diamond cubic Si (Fd-3m), Te on Si's site, charge +1, spin 1/2, about Td symmetry, nucleus: Si with 4 Si at 2.36 Å, 5.91 Å from the atom with the most spin, mean of 12 alike
functional: HSE06 hybrid DFT
remark: probably depends on the cell's size; sensitive to the k-mesh; rough, as it's sensitive to the k-mesh; the isotropic part lacks core polarization
isotropic ²⁹Si hyperfine coupling a: -4.74 MHz
axial ²⁹Si hyperfine coupling b (A∥ = a + 2b): -0.16 MHz